First-principles data

crystal; space group; case; method; density of states within about 0.2 eV of the Fermi energy [states/eV per atom]
tetragonal nickel hafnium arsenide NiHfAs₂(1 0 0) surface; P4/nmm; thickness t = 3.8 Å; DFT-PBEsol; 0.691